{"formula": "LuUO4", "sg": "R-3m, No. 166", "xc": "r²SCAN+U", "formation enthalpy [eV/atom]": -3.7}
{"formula": "La4CoSnBi", "sg": "Cmcm", "xc": "r²SCAN", "formation enthalpy [eV/atom]": -0.7}
{"formula": "Ti3Zn2", "sg": "I4/mmm, No. 139", "xc": "r²SCAN", "formation enthalpy [eV/atom]": -0.2}
{"formula": "ordered W0.5Mo0.5Si2", "sg": "C2/m, No. 12", "xc": "r²SCAN", "formation enthalpy [eV/atom]": -0.4}
{"formula": "LiCr3Cl8", "sg": "R-3m, No. 166", "xc": "r²SCAN+U+rVV10", "formation enthalpy [eV/atom]": -1.5}
{"formula": "Sr2Pt3Al5", "sg": "Ibam, No. 72", "xc": "r²SCAN", "formation enthalpy [eV/atom]": -0.9}
{"formula": "Lu3Pd4", "sg": "R-3, No. 148", "xc": "r²SCAN", "formation enthalpy [eV/atom]": -1.0}
{"formula": "K3Na3MnCl8", "sg": "R-3m, No. 166", "xc": "r²SCAN+U+rVV10", "formation enthalpy [eV/atom]": -2.0}
{"formula": "Ag7Sn", "sg": "Fm-3m, No. 225", "xc": "r²SCAN", "formation enthalpy [eV/atom]": 0.0}
{"formula": "Au3Zn2Ga2", "sg": "C2/m, No. 12", "xc": "r²SCAN", "formation enthalpy [eV/atom]": -0.2}
{"formula": "La3Bi7", "sg": "Cmmm, No. 65", "xc": "r²SCAN+rVV10", "formation enthalpy [eV/atom]": -0.7}
{"formula": "C6H18Cl4P2Si", "sg": "P21/c, No. 14", "xc": "r²SCAN+rVV10", "formation enthalpy [eV/atom]": -0.4}
{"formula": "ZrAs2O7", "sg": "C2/c, No. 15", "xc": "r²SCAN", "formation enthalpy [eV/atom]": -2.0}
{"formula": "Ti2CoZn2", "sg": "I4/mmm, No. 139", "xc": "r²SCAN", "formation enthalpy [eV/atom]": -0.2}
{"formula": "Sc2CoCuC", "sg": "P4/mmm, No. 123", "xc": "r²SCAN", "formation enthalpy [eV/atom]": -0.4}
{"formula": "V4AuZnC2", "sg": "P-6m2", "xc": "r²SCAN", "formation enthalpy [eV/atom]": -0.4}
{"formula": "Ag3GaSe3", "sg": "P21/c, No. 14", "xc": "r²SCAN", "formation enthalpy [eV/atom]": -0.3}
{"formula": "LaMgAu4Ga2", "sg": "R-3m, No. 166", "xc": "r²SCAN", "formation enthalpy [eV/atom]": -0.6}
{"formula": "TmPt2Si", "sg": "Pnma, No. 62", "xc": "r²SCAN", "formation enthalpy [eV/atom]": -1.3}
{"formula": "antifluorite Mg2Sn", "sg": "Fm-3m", "xc": "r²SCAN", "formation enthalpy [eV/atom]": -0.3, "measured": "formation enthalpy -18.3 kcal/mol (298 K)"}
{"formula": "CeCrS3", "sg": "Pnma, No. 62", "xc": "r²SCAN", "formation enthalpy [eV/atom]": -1.8}
{"formula": "Ta6Ru5Rh", "sg": "C2/m", "xc": "r²SCAN", "formation enthalpy [eV/atom]": -0.4}
{"formula": "NaTlTe2", "sg": "P-6m2", "xc": "r²SCAN+rVV10", "formation enthalpy [eV/atom]": -0.5}
{"formula": "NaHgAlCl4", "sg": "P21/m, No. 11", "xc": "r²SCAN+rVV10", "formation enthalpy [eV/atom]": -1.6}